formula & system & theory & remark & result \\
\hline
a-HfO$_{2}$ with an OH site density of 6.7 sites/nm² & inhibitor layer of (3-aminopropyl)triethoxysilane (bound by APTES + H* → SiC7H18NO2* + C2H6O), cell footprint 1.19 nm² & HSE06-D3(BJ)//r²SCAN+rVV10 & r2SCAN+rVV10 missed its lab check on layers' densities and losses; one patch of a glass that a learned potential made & coverage-dependent reaction energy per added molecule (0 to 0.8 molecules per nm²) -2.07 eV \\
clean (100)-oriented TiN surface & inhibitor layer of phenol (bound by phenol → C6H5O* + ½ H2), cell footprint 1.78 nm² & rev-vdW-DF2//r²SCAN+rVV10 & r2SCAN+rVV10 missed its lab check on layers' densities and losses; its electronic state is in doubt & coverage-dependent reaction energy per added molecule (0 to 0.6 molecules per nm²) -1.63 eV \\